According to r2SCAN+rVV10, a ZnCa₅O₆(201̄) slab (C2) has a surface energy of 0.90 J/m^2.
According to r2SCAN meta-GGA, wurtzite GaP (P63mc) has an E_form of -0.52 eV per atom. Experiment gives GaP (F-43m) a formation enthalpy of -103.8 kJ/mol (from red phosphorus).